Calculated properties

| Formula | Space group | Case | Method | Result |
|---|---|---|---|---|
| Mo3Zn3N | Fd-3m | (331) surface | GGA-PBEsol | surface energy per unit area 2.4 J/m^2 |
| orthorhombic Rb₂CdO₂ | Pbcn, no. 60 | - | G₀W₀@r2SCAN | computed difference between the direct and fundamental G0W0 band gaps without excitonic effects 0.05 eV |
| (213̄0)-oriented hexagonal LaCo₄B surface | P6/mmm, no. 191 | - | r²SCAN | surface energy per unit area 1.8 J/m^2 |
| Ba2Ag2Te3 | C2/m | - | r²SCAN | crystallographic density Dx 6.12 g cm⁻³; ΔE vs. competing phases 32 meV per atom; E_coh 3.61 eV per atom |
| (100)-oriented orthorhombic SrPtIn₄ surface | Cmcm, no. 63 | - | r²SCAN | surface energy per unit area 0.8 J/m^2 |
| (111)-oriented cubic Mo₃Co₃C surface | Fd3̄m, no. 227 | - | RPBE | RPBE adsorption energy of O -1.21 eV; RPBE adsorption energy of C 1.17 eV; RPBE adsorption energy difference E_ads(C) − E_ads(O) 2.38 eV |
| defect chalcopyrite CdGa₂Te₄ | I4̄, no. 82 | V_Ga[0] defect, at the Ga-rich extreme | r2SCAN+rVV10 | formation energy 2.5 eV |
| (130)-oriented tetragonal ordered ZnSe₀.₂S₀.₈ surface | I4̄, no. 82 | - | r²SCAN | surface energy per unit area 0.7 J/m^2 |
| Na2MgSi2O6 | Fdd2 | - | r²SCAN | STH level depth 2.50 eV; self-trapping energy for holes 1.038 eV |
| tetragonal Ag₂MgSnS₄ | I4̄2m, no. 121 | - | r2SCAN+rVV10 | K0 60 GPa |
| triclinic SbPO₂F₆ | P1̄, no. 2 | - | DD-r2SCANH with spin-orbit coupling | energy by which the lowest direct gap exceeds the band gap with the DD-r2SCANH functional 0.05 eV |
| (001)-oriented tetragonal CuHg₂GaSe₄ surface | I4̄2m, no. 121 | - | r2SCAN+rVV10 | ionization potential (IP) 5.0 eV |